First-principles data

At the DD-PBE0 on HSE06 geometries level, Cd_Si in 4H-silicon carbide (4H polytype, charge 0, spin 1, on the hexagonal site of Si, about Cs symmetry, nucleus: Si with 4 C at 1.83 to 1.90 Å, 1.83 Å from the atom with the most spin, mean of 2 alike) (remark: the isotropic part lacks core polarization) shows a ²⁹Si Fermi contact term of 10.0 MHz and an axial spin-dipolar term b of the ²⁹Si A-tensor (A∥ = a_iso + 2b) of 0.13 MHz.
According to HSE, Coᵢ in zinc-blende SiGe (an ordered alloy, charge 0, spin 3/2, about Td symmetry, nucleus: Si with 4 Ge at 2.40 Å, 9.9 Å from the atom with the most spin, mean of 12 alike) (remark: the isotropic part lacks core polarization) has a ²⁹Si Fermi contact term of -1.29 MHz and an axial spin-dipolar term b of the ²⁹Si A-tensor (A∥ = a_iso + 2b) of -0.10 MHz.
At the HSE level, Hg on Si's site in β-Si3N4 in P63/m (charge 0, spin 1, about Cs symmetry, nucleus: Si with 4 N at 1.71 to 1.74 Å, 4.19 Å from the atom with the most spin, mean of 2 alike) (remark: the isotropic part lacks core polarization) shows a ²⁹Si Fermi contact term of 12.0 MHz and an axial spin-dipolar term b of the ²⁹Si A-tensor (A∥ = a_iso + 2b) of -0.30 MHz.
At the DD-PBE0 on HSE06 geometries level, a Niᵢ-B_Si pair in diamond cubic silicon (charge 0, spin 1/2, about Cs symmetry, nucleus: Si with 4 Si at 2.35 to 2.37 Å, 4.68 Å from the atom with the most spin) (remark: another electronic state than HSE06's; the isotropic part lacks core polarization) shows a ²⁹Si Fermi contact term of -0.49 MHz and an axial spin-dipolar term b of the ²⁹Si A-tensor (A∥ = a_iso + 2b) of -2.14 MHz.